DFT results

extra O atom at an interstitial site in an m-ZrO2(010) stack between TiN(001) electrodes that already holds 5.5 more O per nm², separation of 1.8 Å from the electrode's top atomic plane facing interface 2, areal concentration 9.2×10¹³ cm⁻² by GGA-PBEsol (remark: one site in one model; the defect moves or rebonds away from this site; includes a wider rearrangement of the stack; only its sign was checked against measurements) -> Δφ_bn (positive if EWF rises) 0.06 eV
Y substituting for Hf in a TiN(001)/monoclinic HfO2(010)/TiN(001) stack, 2.8 Å from the electrode surface plane at interface 1, coordinated by 7 O, 9.4×10¹³ cm⁻² by HSE (remark: one site in one model; only its sign was checked against measurements) -> Δφ_bn (positive if EWF rises) 0.28 eV
Mg substituting for Hf in an orthorhombic Hf0.5Zr0.5O2 capacitor with TiN(111) electrodes and 5.6 additional O atoms per nm², 3.0 Å from the electrode surface plane at interface 1, coordinated by 7 O, 6.3×10¹³ cm⁻² by HSE (remark: one site in one model; run without spin; only its sign was checked against measurements) -> Δφ_bn (positive if EWF rises) 0.31 eV